DD-r2SCAN gives a Pd_Zr center in baddeleyite (ZrO2) (overall spin moment 1 μB when the defect charge is -1, 0 μB when it is -2, metastable arrangement when it is -1) (remark: the carrier changes its orbital on the way; the host also self-traps holes; from an extrapolated curve; such barriers missed their lab check, and real ones can be far lower) a height of the crossing point above the initial-state minimum in the configuration coordinate diagram, hole capture at q = -2 of 0.43 eV.